Simulation summary

| compound | symmetry | method | absorption of a small sphere in water (400 to 700 nm) [μm²/μm³] | absorption of a small sphere in water (700 to 1350 nm) [μm²/μm³] |
|---|---|---|---|---|
| BaY4Ag5 | P4/mmm | r²SCAN | 30 | 9.3 |
| CaInGaSn | Pmmm | r²SCAN | 11 | 2.4 |
| cubic Laves phase SrPd2 | Fd-3m | r²SCAN | 20 | 4.6 |
| Zr2VAu | P4/mmm | r²SCAN | 13 | 5.7 |
| Sr2Au6Al | Fm-3m | r²SCAN | 20 | 4.5 |
| La3Ru2Cu | P4/mmm | r²SCAN | 13 | 4.7 |
| TiRh6Ir | Fm-3m | r²SCAN | 7.7 | 2.0 |
| Ca2Pt | P-62m | r²SCAN | 34 | 5.3 |